Formula	System	Method	Remark	Result
reaction Rh(EtCp)(chd)* → Rh(EtCp)* + chd* on Rh(211) precovered with 7.9 NH per nm²	1.78 nm² cell, chd: 1,3-cyclohexadiene	RPBE//rev-vdW-DF2	the reactant is unbound in this method, so this means little	transition-state energy relative to the adsorbed reactant 2.76 eV
reaction Ti(cyclo[CCHCHCHCH])(Cp)* → Ti(Cp)* + cyclo[CCHCHCHCH]* on Si/Ti-terminated C54-TiSi2(131) (axes a < b < c)	-	optB88-vdW//rev-vdW-DF2	the same calculation in rev-vdW-DF2 missed its lab check; an adsorbate's ring lies on the surface, and has nearly left its metal; the saddle has no imaginary mode on a rigid slab	transition-state energy relative to the adsorbed reactant 0.63 eV
SiHF3* → SiHF2* + F* on Si/Ti-terminated Ti5Si3(0001)	-	RPBE//rev-vdW-DF2	the program warned about an electronic state; the barrier may be too low, as DFT didn't follow the whole path; it probably has a faster way to split	transition-state energy relative to the adsorbed reactant 0.18 eV; energy of the activated complex relative to the reactant in the gas phase -0.86 eV
RuCl4(ads) → RuCl3(ads) + Cl(ads) on Ru(0001) at an O precoverage of 9.8 nm⁻²	simulation cell of 1.02 nm² in the surface plane	r2SCAN+rVV10//rev-vdW-DF2	the same calculation in rev-vdW-DF2 missed its lab check on clean surfaces' barriers; may be bound too weakly, as this method favours another spin	transition-state energy relative to the adsorbed reactant 0.37 eV; energy of the activated complex relative to the reactant in the gas phase -2.65 eV; transition-state destabilisation relative to the clean surface, both energies referenced to the gas (positive = less stable) 3.78 eV
NbI5(a) → NbI4(a) + I(a) on Si-terminated NbSi2(10-12) predosed to a coverage of 9.8 H atoms/nm²	simulation cell of 1.53 nm² in the surface plane	optB88-vdW//rev-vdW-DF2	the same calculation in rev-vdW-DF2 missed its lab check on clean surfaces' barriers; the surface itself rearranges; the layer rearranges into a higher form than its reference, and a lower one may exist	transition-state energy relative to the adsorbed reactant 0.20 eV; transition-state destabilisation relative to the clean surface, both energies referenced to the gas (positive = less stable) 1.13 eV
reaction MoI* → Mo* + I* on Mo/Si-terminated tetragonal MoSi2(110)	-	r2SCAN+rVV10//rev-vdW-DF2	the same calculation in rev-vdW-DF2 missed its lab check	transition-state energy relative to the adsorbed reactant 0.86 eV
HfHCl2* → HfCl2* + H* on Hf/N-terminated HfN(100)	-	RPBE//rev-vdW-DF2	-	transition-state energy relative to the adsorbed reactant 0.75 eV
reaction Ir(CH2CHCHCH2)(Cp)* → Ir(CH2CHCHCH2)* + (Cp)* on Ir(211) precovered with 7.7 CO per nm²	simulation cell of 1.82 nm² in the surface plane	r2SCAN+rVV10//rev-vdW-DF2	the same calculation in rev-vdW-DF2 missed its lab check on clean surfaces' barriers; the barrier may be too high, as the path starts above the reactants' lowest state; DFT didn't follow the whole path	transition-state energy relative to the adsorbed reactant 2.06 eV; energy of the activated complex relative to the reactant in the gas phase -1.39 eV
CH3CH2CH2CH3* → CH3CH2CH2CH2* + H* on Al/Cu-terminated θ-CuAl2(101)	-	rev-vdW-DF2	this method missed its lab check	transition-state energy relative to the adsorbed reactant 1.58 eV; energy of the activated complex relative to the reactant in the gas phase 1.24 eV
the reaction MoF5* → MoF4* + F* on Mo(110) precovered with 3.6 C2H5 per nm²	1.12 nm² cell	RPBE//rev-vdW-DF2	it may split as it lands	transition-state energy relative to the adsorbed reactant 0.45 eV
the reaction Ta(CH3)NCl2* → TaNCl2* + CH3* on N-terminated ε-TaN(10-11)	-	r2SCAN+rVV10//rev-vdW-DF2	the same calculation in rev-vdW-DF2 missed its lab check; an earlier saddle may be higher	transition-state energy relative to the adsorbed reactant 0.59 eV
the reaction AlH(CH3)* → AlH* + CH3* on Al-terminated Ni2Al3(10-11)	-	rev-vdW-DF2	this method missed its lab check	transition-state energy relative to the adsorbed reactant 0.57 eV
the reaction Mo(NH2)(PF3)4* → Mo(PF3)4* + NH2* on Mo/N-terminated β-Mo2N(001)	-	rev-vdW-DF2	this method missed its lab check; only an estimate, as no saddle converged	transition-state energy relative to the adsorbed reactant 1.00 eV
the reaction Ru(C6H6)(chd)* → Ru(cyclo[CCHCHCHCHCH])(chd)* + H* on Al-terminated RuAl(100) precovered with 14.9 Al per nm²	1.61 nm² cell, chd: 1,3-cyclohexadiene	RPBE//rev-vdW-DF2	the layer is metastable; the reactant is unbound in this method, so this means little	transition-state energy relative to the adsorbed reactant 1.23 eV
CH2C(C)NH2* → CHC(C)NH2* + H* on Co/Si-terminated CoSi2(110)	-	rev-vdW-DF2	this method missed its lab check	transition-state energy relative to the adsorbed reactant 0.47 eV
reaction AlH2(N(CH3)3)* → AlH(N(CH3)3)* + H* on Al/Cu-terminated η2-CuAl(001) (axes b < c < a)	-	r2SCAN+rVV10//rev-vdW-DF2	the same calculation in rev-vdW-DF2 missed its lab check	transition-state energy relative to the adsorbed reactant 0.71 eV
hydrogen transfer from CHCCC* to the Sc/Si-terminated ScSi(010) surface (c < a < b axis convention) to give CCCC* and H*	-	RPBE//rev-vdW-DF2	-	transition-state energy relative to the adsorbed reactant 1.50 eV
the reaction Pt(CH2CHCH2)2* → Pt(CH2CHCH2)(CH2CHCH)* + H* on Si-terminated PtSi(011) (axes b < a < c) precovered with 17.7 Pt per nm²	1.58 nm² cell	r2SCAN+rVV10//rev-vdW-DF2	the same calculation in rev-vdW-DF2 missed its lab check on clean surfaces' barriers; the surface itself rearranges; DFT didn't follow the whole path	transition-state energy relative to the adsorbed reactant 1.34 eV
SiH3CH3* dissociation to CH3* and SiH3* on the Si-terminated Mo3Si(110) surface at a precoverage of 8.9 Cl nm⁻²	simulation cell of 1.35 nm² in the surface plane	rev-vdW-DF2	this method missed its lab check on clean surfaces' barriers; the layer rearranges into a higher form than its reference, and a lower one may exist	transition-state energy relative to the adsorbed reactant 2.84 eV; reverse barrier referenced to the products adsorbed separately 1.25 eV; energy of the activated complex relative to the reactant in the gas phase 2.63 eV
the reaction Si3H8* → SiH3SiH2SiH2* + H* on Ru/Si-terminated CsCl-type RuSi(110) precovered with 12.3 O per nm²	0.97 nm² cell	RPBE//rev-vdW-DF2	the surface itself rearranges; the layer rearranges into a lower form than its reference; an adsorbed state may be short-lived; it may split as it lands; the layer has a lower arrangement that the search missed; counts from the reactant's rearranged layer; the search may have missed a lower arrangement of the layer; may include a further rebuilding of the surface; the reactant is unbound in this method, so this means little	transition-state energy relative to the adsorbed reactant 0.95 eV
CH3NC(CH3)NCH* → CH3NC(CH3)NC* + H* on Co(0001)	-	rev-vdW-DF2	this method missed its lab check	transition-state energy relative to the adsorbed reactant 1.00 eV
bromine transfer from adsorbed SiH2Br to the Si-terminated HfSi(210) surface (b < c < a setting) to form adsorbed SiH2	-	RPBE//rev-vdW-DF2	-	transition-state energy relative to the adsorbed reactant 0.35 eV
SiHBr3* → SiHBr2* + Br* on W(110)	-	optB88-vdW//rev-vdW-DF2	the same calculation in rev-vdW-DF2 missed its lab check; it probably has a faster way to split	transition-state energy relative to the adsorbed reactant 0.03 eV; energy of the activated complex relative to the reactant in the gas phase -0.90 eV
Al(CH3)3* dissociation to Al(CH3)2* + CH3* on NiAl(100)-Al	-	r2SCAN+rVV10//rev-vdW-DF2	the same calculation in rev-vdW-DF2 missed its lab check; it probably has a faster way to split; an earlier saddle may be higher	transition-state energy relative to the adsorbed reactant 0.13 eV; energy of the activated complex relative to the reactant in the gas phase -1.61 eV
the reaction cyclo[CCCH2CHCCHCH2CH]* → cyclo[CCCHCH2CHCCHCH]* + H* on Pt(111)	-	r2SCAN+rVV10//rev-vdW-DF2	the same calculation in rev-vdW-DF2 missed its lab check	transition-state energy relative to the adsorbed reactant 1.10 eV
reaction AlI* → Al* + I* on Al-terminated D023-ZrAl3(110)	-	RPBE//rev-vdW-DF2	-	transition-state energy relative to the adsorbed reactant 0.25 eV; energy of the activated complex relative to the reactant in the gas phase -1.44 eV